According to r2SCAN meta-GGA, the (100) facet of Ru-Ir compound RuIr4 (I4/m, tetragonal) (9.0 Å thick film) has an average DOS within approximately ±0.2 eV of the Fermi level of 1.180 states/eV per atom.
According to r2SCAN meta-GGA, the (010) facet of magnesium mercury sulfide (Mg2HgS3) (Fdd2, orthorhombic) (12.1 Å thick film) has an EA of 4.04 eV.
At the rev-vdW-DF2 level, the (11-20) facet of Ba-Rh-Zn compound BaRh2Zn (R3m, rhombohedral) (8.7 Å thick film) shows an average DOS within approximately ±0.2 eV of the Fermi level of 1.095 states/eV per atom.
According to HSE12, the neutral selenium vacancy (site 2 of 3) in a sheet of ordered HfS0.5Se1.5 (36-site supercell) has an EA of 4.53 eV.
At the HSE06 hybrid DFT level, a (110) film of InGaAs2 (about 8 Å thick, with P for the outermost As) shows a calculated E_gap of 1.78 eV.
According to BEEF-vdW, neutral silver on the tin site (site 1 of 3) in Sr-Ag-Al-Sn compound Sr2Ag3AlSn4 (P-4m2, tetragonal) (30-site supercell, all Δμ = 0 relative to the elemental phases) (remark: doubtful: it includes the strain energy of another functional's geometry) has a defect formation energy of 0.16 eV.
According to HISS, the (010) facet of strontium zirconium selenide (SrZrSe3) (Pnma, orthorhombic) (3.9 Å thick film) has a calculated E_gap of 2.84 eV.
At the r2SCAN+SOC level, a substitutional indium impurity at the cadmium site (next to 2 Se and 2 Te) in MgCd2SeTe2 (Imm2, orthorhombic) (sublattice concentration 1/10) (remark: doubtful: it includes the strain energy of another functional's geometry) shows a substitution energy of 1.03 eV.
According to MACE-MPA-0 (machine-learned potential), the neutral oxygen vacancy in CsO4Br (I41/amd, tetragonal) (24-site supercell, all Δμ = 0 relative to the elemental phases) has a defect formation energy of -0.47 eV.
According to BEEF-vdW, the (11-20) facet of Ir-Co compound Ir3Co (R-3m, rhombohedral) (5.4 Å thick film) has a magnetization M of 0.51 μB per atom.
At the BEEF-vdW level, a substitutional antimony impurity at the bismuth site in Au-In-Bi compound Au4In7Bi (P-43m, cubic) (sublattice concentration 1/4) shows a substitution energy of -0.01 eV.
According to BEEF-vdW, a substitutional bismuth impurity at the germanium site in L12 Ni3Ge (sublattice concentration 1/8) has a substitution energy of 1.94 eV.
At the optB88-vdW level, the Ir-In compound IrIn3 (Cmcm, orthorhombic) shows an average DOS within approximately ±0.4 eV of the Fermi level of 0.396 states/eV per atom.
At the DFT (PBEsol) level, the Sc-Ta-Ru-Fe compound ScTaRuFe (F-43m, cubic) shows a bulk elastic modulus of 208 GPa.
At the mBEEF level, a substitutional lead impurity at the copper site in 2H delafossite YCuO2 (sublattice concentration 1/8) (remark: doubtful: it includes the strain energy of another functional's geometry) shows a substitution energy of 1.79 eV.
At the r2SCAN meta-GGA level, a substitutional silver impurity at the platinum site (next to 3 Al and 6 Hf) in Hf-Pt-Al compound HfPtAl (P-62m, hexagonal) (sublattice concentration 1/9) (remark: doubtful: it includes the strain energy of another functional's geometry) shows a substitution energy of 2.65 eV.
According to r2SCAN+D3(BJ), Se substituting for S (site 2 of 2) in Sc2S3 (Fddd) (1 in 24) has a substitution energy of 0.56 eV.
According to DFT (PBEsol), ordered Sr0.375Ca0.625 (R-3m, rhombohedral) has an average DOS within approximately ±0.4 eV of the Fermi level of 1.218 states/eV per atom.
At the HSE06 hybrid DFT level, Ga6AlInAs6Sb2 (Pm, monoclinic) (remark: doubtful: it includes the strain energy of another functional's geometry) shows a mixing enthalpy with respect to R3m Ga3AlAs3Sb and R3m Ga3InAs3Sb of -2.010 meV/atom.
At the HSEsol level, neutral rhodium on the niobium site (site 1 of 3) in Nb-Rh compound Nb7Rh (R-3m, rhombohedral) (32-site supercell) shows an average DOS within approximately ±0.4 eV of the Fermi level of 0.684 states/eV per atom.
At the r2SCAN+rVV10 level, a neutral interstitial fluorine atom in KCrC4H4O10 (C2/m, monoclinic) (40-site supercell) (remark: doubtful) shows a calculated largest energy gap near the Fermi level of 1.407 eV.
According to HSE06 hybrid DFT, a neutral interstitial fluorine atom in SrSbAsO6 (P312, trigonal) (27-site supercell) has a calculated largest energy gap near the Fermi level of 2.650 eV, a calculated E_gap (HOMO-LUMO) of 2.650 eV, a total spin moment per cell of 1 μB and a max. atomic spin moment ms of 0.517 μB.
According to HSE06 hybrid DFT, a substitutional silver impurity at the gold site (12-fold site) in Sr-Pd-Au compound Sr2Pd5Au5 (Pmmm, orthorhombic) (sublattice concentration 1/10) has a substitution energy of 0.28 eV.
At the HSE12s+SOC level, the (10-11) facet of In-Sn compound In2Sn7 (P-31m, trigonal) (8.5 Å thick film) shows an average DOS within approximately ±0.2 eV of the Fermi level of 0.463 states/eV per atom.